First-principles data

Q: What does rev-vdW-DF2 give for the reaction CoO(EtCp)* → CoO* + (EtCp)* on Co(0001) (remark: this method missed its lab check; the saddle has no imaginary mode on a rigid slab; the barrier may be far too high, as the path may not begin at the reactant's lowest pose)?
A: The E_TS − E_IS, with the adsorbed reactant as initial state is 0.89 eV.